First-principles data

1. o-HfO$_2$ (Pca2$_1$), zirconium–nitrogen complex (ZrHf–NO), defect charge 0, S = 1/2, O position (3 × Hf, d$_{avg}$ = 2.10 Å), ~C1 point symmetry: r²SCAN on HSE06 geometries (remark: the electron may be partly the host's own) total net spin on hafnium atoms -0.01 electrons, total net spin on nitrogen atoms 0.82 electrons, total net spin on oxygen atoms 0.20 electrons, total net spin on zirconium atoms -0.01 electrons